According to r2SCAN, LaIr2Ga2 in P4/nmm has a G-modulus of 41 GPa and a modulus of elasticity of 112 GPa.
At the r2SCAN level, As3Ga6Ge2P9SiZn3 in Cm shows a G-modulus of 55 GPa and a modulus of elasticity of 134 GPa.
At the r2SCAN level, As3In5P2 in C2 shows a G-modulus of 31 GPa and a modulus of elasticity of 80 GPa.
At the r2SCAN level, As4BeSi2Zn in P2221 shows a G-modulus of 55 GPa and a modulus of elasticity of 134 GPa.